First-principles data

| Formula | Space group | Functional | Result |
|---|---|---|---|
| tetragonal Pd₉Au₂In | P4/mmm, No. 123 | r2SCAN | N(E_F) including spin-orbit coupling 0.96 per eV per atom |
| orthorhombic LiLuMnO₃ | Cmcm, No. 63 | r2SCAN+U | Lu 5d electron count per atom (filled states) 1.2; DOS-weighted average of E − E_VBM over occupied Lu 5d states -3.56 eV; Lu 4f electron count per atom (filled states) 14; DOS-weighted average of E − E_VBM over occupied Lu 4f states -3.65 eV; Mn 3d electron count per atom (filled states) 5.2; DOS-weighted average of E − E_VBM over occupied Mn 3d states -2.63 eV |
| Ca3Ag3Zn2 | Cmcm | r2SCAN | cell volume per atom 23.2 A^3/atom |
| Zr3RhPt2Zn2Al | Amm2 | r2SCAN | N(E_F) including spin-orbit coupling 0.57 per eV per atom; cohesive energy E_c including the spin-orbit interaction 5.22 eV/atom |
| monoclinic Y₄PtSeS₂ | P2/m, No. 10 | r2SCAN | cell volume per atom 22.9 A^3/atom |
| orthorhombic Ti₂MoAl₃ | Cmmm, No. 65 | r2SCAN | nearest-neighbour Ti–Mo distance 2.70 Å; Al–Al nearest-neighbor distance 2.72 Å |
| monoclinic C₉H₁₅NO₈ | P2₁, No. 4 | r2SCAN+rVV10 | mean net atomic charge of C from Bader analysis 0.74 e; mean net atomic charge of H from Bader analysis 0.28 e; mean net atomic charge of O from Bader analysis -1.22 e; mean net atomic charge of N from Bader analysis -1.11 e |
| monoclinic PtICl₃ | C2/m, No. 12 | r2SCAN+rVV10 | cell volume per atom 25.0 A^3/atom |
| tetragonal SrPtN | P4₂/mmc, No. 131 | r2SCAN | width of the photon-energy range with hyperbolic dispersion 1.23 eV; average interband ε₂ between 800 and 2500 nm 11 |
| monoclinic Cs₃Ge₂S₄ | C2/c, No. 15 | HSE06 | calculated electronic band gap 0.00 eV |
| Heusler LuCu₂In | Fm3̄m, No. 225 | r2SCAN | mean net atomic charge of Lu from Bader analysis 1.53 e; mean net atomic charge of Cu from Bader analysis -0.66 e; mean net atomic charge of In from Bader analysis -0.20 e |
| orthorhombic MnFeO(BO₃) | Pnma, No. 62 | r2SCAN+U | EFG V_zz (B) 2.70 ×10²¹ V/m²; B-site field-gradient asymmetry parameter 0.23; B NQCC (absolute value) 2.65 MHz; maximum boron nuclear quadrupole resonance (NQR) frequency 1.34 MHz |
| Ba2ScCl7 | P21/c | r2SCAN+rVV10 | formation energy from the elements -2.81 eV/atom |
| PbPdUO6 | P-31c | r2SCAN | m_e* 2.80 m0 |
| monoclinic C₁₄H₁₄BrNO₅ | P2₁, No. 4 | r2SCAN+rVV10 | N 2p electron count per atom (filled states) 1.9; DOS-weighted average of E − E_VBM over occupied N 2p states -8.62 eV; Br 4p electron count per atom (filled states) 5.0; DOS-weighted average of E − E_VBM over occupied Br 4p states -2.50 eV |
| cubic Sc₃AgC | Pm3̄m, No. 221 | r2SCAN | DOS(E_F) 0.60 per eV per atom |